Relaxed structures from a DFT study of O on As's site next to Si on As's site in GaAs (F-43m)

They can include metastable forms, forms that only their symmetry keeps from distorting, and reference structures, such as a clean host or a free molecule. Many lattices were held, and may come from another functional. Learned potentials proposed many of the starting structures, and made any amorphous part.

A supercell with the defect (30 As, 32 Ga, 1 O and 1 Si atoms), relaxed in r2SCAN:
64
Lattice="0 0 -11.3358 11.3362 0 0 0 -11.3362 0" pbc="T T T"
Ga 5.69 -11.301 -11.311
Ga 8.528 -2.808 -11.313
As 4.247 -6.99 -10.005
As 1.526 -4.258 -10.002
As 1.442 -9.912 -9.928
As 7.1 -9.882 -9.905
As 9.93 -7.061 -9.928
As 7.076 -4.202 -9.924
As 4.3 -1.425 -9.926
As 9.953 -1.406 -9.904
Ga 8.512 -11.32 -8.491
Ga 11.333 -8.501 -8.522
Ga 5.665 -8.445 -8.523
Ga 2.835 -5.675 -8.494
Ga 8.487 -5.665 -8.521
Ga 0.06 -2.842 -8.539
Ga 5.686 -2.809 -8.468
Ga 2.841 -0.017 -8.518
As 4.253 -9.929 -7.095
As 9.928 -9.913 -7.082
As 1.417 -7.11 -7.098
As 7.079 -7.049 -7.082
As 4.273 -4.255 -7.088
As 9.903 -4.233 -7.105
As 1.44 -1.433 -7.081
As 7.1 -1.403 -7.052
Ga 8.472 -8.511 -5.681
Ga 11.301 -5.694 -5.712
Ga 2.856 -2.858 -5.662
Ga 11.33 -0.02 -5.679
Ga 2.855 -8.488 -5.643
Ga 5.628 -5.687 -5.625
Ga 8.467 -2.839 -5.611
Ga 5.668 -0.021 -5.613
As 1.408 -9.941 -4.27
Si 4.292 -7.118 -4.29
As 9.894 -7.096 -4.26
As 1.368 -4.242 -4.272
As 7.072 -9.909 -4.218
As 7.004 -4.25 -4.165
As 4.254 -1.502 -4.158
As 9.922 -1.425 -4.236
Ga 2.62 -5.966 -3.131
Ga 11.292 -8.553 -2.86
Ga 5.61 -8.463 -2.849
Ga 8.481 -5.673 -2.84
Ga 11.329 -2.837 -2.813
Ga 2.823 -0.01 -2.84
Ga 8.479 -0.017 -2.843
Ga 5.56 -2.954 -2.563
As 4.263 -9.936 -1.419
As 9.895 -9.943 -1.399
As 1.369 -7.115 -1.413
As 6.999 -7.001 -1.422
As 9.903 -4.251 -1.415
As 1.512 -1.507 -1.411
As 7.076 -1.423 -1.373
O 4.552 -3.97 -1.124
Ga 5.565 -5.403 -0.115
Ga 3.123 -2.953 -0.116
Ga 2.857 -8.5 -0.026
Ga 8.47 -8.435 -0.005
Ga 0.004 -5.642 -0.009
Ga 0.059 -0.031 0

A supercell with the defect (30 As, 32 Ga, 1 O and 1 Si atoms), relaxed in HSE06:
64
Lattice="0 0 -11.3358 11.3362 0 0 0 -11.3362 0" pbc="T T T"
Ga 5.69 -11.301 -11.31
Ga 8.53 -2.809 -11.312
As 4.25 -6.987 -10.007
As 1.526 -4.255 -10.005
As 1.441 -9.91 -9.93
As 7.099 -9.882 -9.904
As 9.929 -7.063 -9.928
As 7.077 -4.201 -9.923
As 4.3 -1.425 -9.926
As 9.953 -1.404 -9.905
Ga 8.513 -11.321 -8.491
Ga 11.334 -8.502 -8.52
Ga 5.665 -8.446 -8.523
Ga 2.833 -5.675 -8.497
Ga 8.487 -5.667 -8.521
Ga 0.059 -2.842 -8.54
Ga 5.686 -2.809 -8.467
Ga 2.839 -0.017 -8.519
As 4.252 -9.931 -7.098
As 9.927 -9.913 -7.081
As 1.416 -7.109 -7.098
As 7.077 -7.049 -7.083
As 4.27 -4.254 -7.091
As 9.9 -4.232 -7.107
As 1.439 -1.433 -7.081
As 7.099 -1.402 -7.052
Ga 8.47 -8.51 -5.68
Ga 11.299 -5.692 -5.714
Ga 2.858 -2.857 -5.662
Ga 11.33 -0.02 -5.677
Ga 2.856 -8.493 -5.647
Ga 5.628 -5.683 -5.627
Ga 8.466 -2.839 -5.612
Ga 5.666 -0.02 -5.614
As 1.408 -9.942 -4.27
Si 4.295 -7.122 -4.292
As 9.894 -7.095 -4.261
As 1.364 -4.239 -4.277
As 7.071 -9.909 -4.218
As 7.002 -4.248 -4.164
As 4.257 -1.505 -4.156
As 9.921 -1.426 -4.236
Ga 2.608 -5.977 -3.143
Ga 11.292 -8.554 -2.86
Ga 5.615 -8.463 -2.843
Ga 8.482 -5.672 -2.84
Ga 11.331 -2.836 -2.81
Ga 2.826 -0.009 -2.84
Ga 8.478 -0.017 -2.843
Ga 5.562 -2.956 -2.557
As 4.263 -9.935 -1.419
As 9.894 -9.944 -1.399
As 1.366 -7.117 -1.411
As 7.001 -6.998 -1.417
As 9.903 -4.25 -1.415
As 1.515 -1.507 -1.409
As 7.077 -1.422 -1.372
O 4.56 -3.966 -1.116
Ga 5.567 -5.399 -0.114
Ga 3.128 -2.956 -0.116
Ga 2.86 -8.499 -0.025
Ga 8.47 -8.438 -0.004
Ga 0.002 -5.642 -0.007
Ga 0.059 -0.031 -0.002

A supercell with the defect (30 As, 32 Ga, 1 O and 1 Si atoms), relaxed in PBEsol:
64
Lattice="0 0 -11.3358 11.3362 0 0 0 -11.3362 0" pbc="T T T"
Ga 5.691 -11.3 -11.308
Ga 8.53 -2.809 -11.312
As 4.248 -6.987 -10.008
As 1.53 -4.257 -10.004
As 1.442 -9.91 -9.929
As 7.101 -9.879 -9.903
As 9.931 -7.062 -9.927
As 7.076 -4.2 -9.923
As 4.3 -1.425 -9.926
As 9.953 -1.404 -9.904
Ga 8.512 -11.32 -8.491
Ga 11.333 -8.502 -8.52
Ga 5.664 -8.444 -8.523
Ga 2.836 -5.676 -8.494
Ga 8.489 -5.665 -8.521
Ga 0.061 -2.842 -8.542
Ga 5.685 -2.809 -8.466
Ga 2.837 -0.017 -8.518
As 4.251 -9.928 -7.096
As 9.927 -9.912 -7.081
As 1.419 -7.112 -7.097
As 7.077 -7.047 -7.081
As 4.273 -4.257 -7.087
As 9.902 -4.23 -7.106
As 1.44 -1.434 -7.08
As 7.099 -1.401 -7.052
Ga 8.47 -8.51 -5.681
Ga 11.302 -5.694 -5.712
Ga 2.857 -2.858 -5.661
Ga 11.329 -0.021 -5.679
Ga 2.853 -8.491 -5.642
Ga 5.63 -5.685 -5.624
Ga 8.464 -2.84 -5.612
Ga 5.667 -0.02 -5.612
As 1.406 -9.941 -4.271
Si 4.297 -7.123 -4.294
As 9.893 -7.095 -4.261
As 1.366 -4.24 -4.274
As 7.07 -9.905 -4.217
As 7.002 -4.249 -4.164
As 4.258 -1.504 -4.158
As 9.92 -1.426 -4.237
Ga 2.619 -5.973 -3.137
Ga 11.291 -8.552 -2.86
Ga 5.611 -8.464 -2.843
Ga 8.484 -5.673 -2.839
Ga 11.329 -2.835 -2.812
Ga 2.824 -0.01 -2.841
Ga 8.477 -0.017 -2.845
Ga 5.56 -2.957 -2.557
As 4.263 -9.938 -1.42
As 9.893 -9.944 -1.398
As 1.366 -7.117 -1.413
As 6.997 -6.999 -1.422
As 9.903 -4.251 -1.415
As 1.513 -1.507 -1.409
As 7.077 -1.422 -1.372
O 4.549 -3.976 -1.129
Ga 5.564 -5.397 -0.118
Ga 3.13 -2.958 -0.12
Ga 2.859 -8.5 -0.027
Ga 8.47 -8.434 -0.005
Ga 0.005 -5.641 -0.006
Ga 0.061 -0.032 -0.001

A supercell with the defect (30 As, 32 Ga, 1 O and 1 Si atoms), relaxed in RPBE:
64
Lattice="0 0 -11.3358 11.3362 0 0 0 -11.3362 0" pbc="T T T"
Ga 5.689 -11.306 -11.31
Ga 8.526 -2.81 -11.316
As 4.247 -6.993 -10.004
As 1.524 -4.256 -9.998
As 1.442 -9.911 -9.927
As 7.098 -9.882 -9.904
As 9.932 -7.065 -9.925
As 7.067 -4.209 -9.934
As 4.291 -1.433 -9.934
As 9.95 -1.405 -9.906
Ga 8.511 -11.321 -8.493
Ga 0 -8.503 -8.517
Ga 5.661 -8.445 -8.521
Ga 2.833 -5.678 -8.491
Ga 8.487 -5.664 -8.525
Ga 0.06 -2.842 -8.541
Ga 5.683 -2.811 -8.471
Ga 2.841 -0.015 -8.517
As 4.25 -9.92 -7.088
As 9.927 -9.913 -7.081
As 1.421 -7.113 -7.089
As 7.079 -7.048 -7.082
As 4.274 -4.26 -7.088
As 9.904 -4.229 -7.105
As 1.441 -1.432 -7.081
As 7.098 -1.402 -7.055
Ga 8.472 -8.509 -5.681
Ga 11.31 -5.687 -5.704
Ga 2.859 -2.855 -5.664
Ga 11.332 -0.018 -5.678
Ga 2.864 -8.473 -5.624
Ga 5.632 -5.687 -5.623
Ga 8.467 -2.839 -5.614
Ga 5.667 -0.018 -5.615
As 1.41 -9.934 -4.269
Si 4.305 -7.108 -4.278
As 9.897 -7.093 -4.26
As 1.379 -4.234 -4.263
As 7.072 -9.905 -4.218
As 7.005 -4.248 -4.169
As 4.258 -1.5 -4.163
As 9.921 -1.422 -4.237
Ga 2.671 -5.924 -3.087
Ga 11.3 -8.543 -2.854
Ga 5.613 -8.463 -2.847
Ga 8.484 -5.673 -2.84
Ga 11.327 -2.832 -2.812
Ga 2.823 -0.007 -2.842
Ga 8.475 -0.018 -2.843
Ga 5.55 -2.965 -2.582
As 4.265 -9.939 -1.422
As 9.896 -9.942 -1.397
As 1.379 -7.106 -1.405
As 7 -7.006 -1.42
As 9.903 -4.252 -1.415
As 1.509 -1.505 -1.409
As 7.068 -1.431 -1.38
O 4.497 -4.026 -1.18
Ga 5.553 -5.421 -0.127
Ga 3.104 -2.966 -0.128
Ga 2.86 -8.503 -0.025
Ga 8.471 -8.438 -0.005
Ga 0.003 -5.64 -0.003
Ga 0.06 -0.031 -0.002
